Calculated properties

* F (interstitial) at a grain boundary in RuAl (CsCl prototype, symmetric tilt, Σ5 (310)[001]), 1.18 solute atoms per nm²: DFT (r2SCAN) shortest F-Al contact 1.73 Å, q_Bader(F solute) -1.02 e, expansion normal to the boundary relative to the clean boundary 0.16 Å
* aluminum in Fm-3m, no. 225, Ru_Al–F_Al pair (with F off-center), 108-site supercell, 3.44 Å apart, on lattice sites 4.88 Å apart, sharing 2 host neighbours, F beside 3 Al: DFT (r2SCAN) nearest F–Al separation 1.95 Å, off-centre shift of fluorine relative to its lattice site 1.51 Å
* F (interstitial) at a grain boundary in NiAl (CsCl prototype, symmetric tilt, Σ5 (210)[001]), 5.45 solute atoms per nm²: DFT (r2SCAN) (remark: the solute changed the boundary's structure) shortest F-Al contact 1.92 Å, q_Bader(F solute) -1.05 e, expansion normal to the boundary relative to the clean boundary 0.59 Å